Simulation summary

Crystal	Space group	Theory	Remark	Theoretical density [g/cm³]	expt.
trigonal Nb₂S₂TaTe₄	P3m1	r2SCAN+rVV10	-	6.86	-
orthorhombic BaMgS₂	Cmcm	r2SCAN+rVV10	elastically unstable	3.60	-
Ag3SbSe4	Pmn21	r2SCAN+rVV10	-	6.06	-
monoclinic C₇H₃N₂O₆Rb	C2/c	r2SCAN+rVV10	elastically unstable	2.17	-
hexagonal As₃Ca₅	P6₃/mcm	r2SCAN+rVV10	-	3.39	density 3.42 g/cm³ (Mn5Si3 type, X-ray density, X-ray diffraction)
tetragonal MnSi₂	P4/mmm	r2SCAN	-	4.81	MnSi2 (tetragonal): density 5.24 g/cm³
monoclinic Cl₃GeRb	P2₁/m	r2SCAN+rVV10	-	2.97	-
orthorhombic Ba₂LaS₅Sn	Cmc2₁	r2SCAN+rVV10	-	4.55	-
hexagonal Ge₂In₆Rh	P6̄2m	r2SCAN	-	7.85	-
trigonal AuCa₂Zn₆	P3̄m1	r2SCAN	elastically unstable	6.72	-
EuCrTeO6	P-31c	r2SCAN	-	6.16	-
monoclinic Ni₂O₇Se₂	Cm	r2SCAN+U+rVV10	elastically unstable	3.78	-
Co5PdPt2	I4/mmm	r2SCAN	-	12.9	-
SrZnMnSe3	Cmcm	r2SCAN	elastically unstable	5.19	-
CaC2	I4/mmm	r2SCAN	elastically unstable	2.23	density 2.22 g/cm³ (specific gravity)
tetragonal In₃SnSr₂Zn₄	P4̄m2	r2SCAN	-	6.22	-